First-principles data

- Ba2Zn4InSi3 [P-4m2, No. 115]: r²SCAN volume 21.6 Å³/atom